First-principles data

DFT (PBEsol) run on Mg3Zn3S4Se2 [P3m1] finished: formation energy per atom = -1.03 eV atom⁻¹
DFT (PBEsol) run on FeIr2Rh [I-4m2] finished: electronic density of states near the Fermi level (within about 0.2 eV) = 1.079 states/eV per atom, average electron speed at the Fermi level = 3.570 10⁵ m/s, spin polarisation in the vicinity of the Fermi level = 3.45 %, maximum local spin moment = 2.490 μ_B, M_orb for the most magnetic atomic species = 0.105 μ_B
optB86b-vdW run on chrome carbide [Cmcm] finished: electronic density of states near the Fermi level (within about 0.2 eV) = 0.747 states/eV per atom
PBE0 run on Ag2InGaS4 [I-42m] finished: theoretical bandgap energy = 2.20 eV
HSE06+D3(BJ) run on Ti2ZrSeTe5 [P3m1] finished: theoretical bandgap energy = 0.00 eV
DFT (PBEsol) run on BaFeCoP2 [I-4m2] finished: average volume per atom = 17.1 Å^3/atom
r2SCAN meta-GGA run on Na2MoOCl5 [I4mm] finished: average volume per atom = 26.0 Å^3/atom
DFT-LDA run on Pb2Hg2SSe3 [Cm] (remark: doubtful: the gap is so narrow that the bands may be inverted) finished: hole eff. mass (directional harmonic avg.) = 0.366 m_e
PET-OMat-S (machine-learned potential) run on WIr4Ag3 [I4/mmm] (remark: without LO-TO splitting) finished: top zone-centre optical mode = 211 1/cm
DFT (PBEsol) run on AgAl4 [R-3m], -1.2% [1-100] uniaxial strain finished: average volume per atom = 16.2 Å^3/atom
SevenNet-l3i5 (machine-learned potential) run on MnSn6 [Cmcm], external pressure of 2 GPa finished: average volume per atom = 24.3 Å^3/atom
HSE06 hybrid DFT run on beta-beryllium oxide, -3% [100] uniaxial strain (remark: doubtful: two programs disagree under PBEsol) finished: hole eff. mass (directional harmonic avg.) = 1.569 m_e
DFT (PBEsol) run on HfPdAg [I4mm], +1% [110] uniaxial strain, lateral dimensions fixed finished: theoretical bandgap energy = 0.00 eV
HSEsol run on Rb2SrCdAs2 [P-4m2] finished: theoretical minimum direct energy gap = 1.086 eV
DFT (PBEsol) run on CdZnS2 [P3m1], -2% (0001) biaxial strain finished: me* = 0.14 m_e
r2SCAN+rVV10 run on BaRh2Sb2 [I4/mmm] (remark: doubtful: it includes the strain energy of another functional's geometry) finished: formation energy per atom = -0.77 eV atom⁻¹
SevenNet-0+D3(BJ) (machine-learned potential) run on SrLa2Se2F4 [I4/mmm] finished: B0 = 64 GPa
DFT (PBEsol) run on KRhF6 [R-3], (10-10) in-plane biaxial strain of +2%, no out-of-plane cell relaxation finished: total magnetic moment per atom = 0.25 μB per atom
DFT (PBEsol) run on Ni8Ge [I4/mmm] finished: electronic density of states near the Fermi level (within about 0.2 eV) = 1.331 states/eV per atom, spin polarisation in the vicinity of the Fermi level = -49.23 %, maximum local spin moment = 0.357 μ_B
r2SCAN meta-GGA run on TiCr3C2N2 [C2/m] finished: ρ_calc = 6.158 g/cc, mean nearest-neighbour (NN) spacing = 2.035 Å, unit-cell parameter a = 11.38 Å, b-axis lattice constant = 2.776 Å, lattice parameter c = 4.811 Å, ∠(a, c) of the conventional cell = 114.7 °
HSE06+D3 run on sulphur dioxide [P21], external pressure of 0.5 GPa finished: theoretical minimum direct energy gap = 4.828 eV
HSE06 hybrid DFT run on CaBeZn2S4 [I-42m] finished: theoretical minimum direct energy gap = 3.496 eV, median of the energy distribution of optical transitions = 7.394 eV
PBEsol+DMFT run on BaMnSb2O8 [C2/m], same cell size and shape as BaMnAs2O8 finished: largest paramagnetic-state d-shell local moment at long times = 2.914 μ_B, largest unscreened (instantaneous) d-shell local moment = 3.116 μ_B
DFT (PBEsol) run on Sn6SSeTe4 [P-3m1] finished: average volume per atom = 28.9 Å^3/atom